compound & symmetry & system & functional & result \\
\hline
2H-tantalum(IV) sulfide & - & - & AM05 & density of states within about 0.2 eV of the Fermi level 0.738 states/eV per atom \\
sodium thallide & - & (110) thin film, about 8 Å thick, with Cd for the outermost Na & LDA & density of states within about 0.2 eV of the Fermi level 0.684 states/eV per atom \\
(010)-oriented Fe1 Ni1 Pd1 surface & Imm2 & 3.5 Å film & GGA-PBEsol & density of states within about 0.2 eV of the Fermi level 1.321 states/eV per atom; spin polarisation near the Fermi level -76.26 %; largest spin moment on one atom 3.034 μB \\
(100)-oriented distrontium cuprate surface & Immm & 7.1 Å film & GGA-PBEsol & density of states within about 0.2 eV of the Fermi level 0.152 states/eV per atom \\
(110)-oriented Al2 Ni1 Ru1 surface & P4/mmm & 10.5 Å film & GGA-PBEsol & density of states within about 0.2 eV of the Fermi level 0.538 states/eV per atom \\
(010)-oriented Co2 Fe2 Mn1 surface & Imm2 & 3.5 Å film & GGA-PBEsol & density of states within about 0.2 eV of the Fermi level 1.269 states/eV per atom; spin polarisation near the Fermi level -56.59 %; largest spin moment on one atom 3.075 μB \\
(110)-oriented Ta1 W3 surface & Fm$\bar{3}$m & 4.5 Å film & GGA-PBE & density of states within about 0.2 eV of the Fermi level 0.896 states/eV per atom \\
(110)-oriented B2 Co2 Fe1 Ni1 surface & Fmm2 & 7.2 Å film & BLYP & density of states within about 0.2 eV of the Fermi level 0.900 states/eV per atom; spin polarisation near the Fermi level -51.82 %; largest spin moment on one atom 2.686 μB \\